- gallium on the hafnium site near the interface of a-HfO2 on a-InGa3Zn2O8, 1.5 Å from interface 2 in a-HfO2, coordinated by 6 O: HSE06 (remark: one site in one model; a metastable level; includes a wider rearrangement of the stack; this method missed its lab check) transition level above valence band of amorphous InGa3Zn2O8 (0/-1) 1.25 eV, transition level below conduction band of amorphous InGa3Zn2O8 (0/-1) 1.61 eV, transition level above valence band of amorphous HfO2 (0/-1) 1.18 eV, transition level below conduction band of amorphous HfO2 (0/-1) 4.38 eV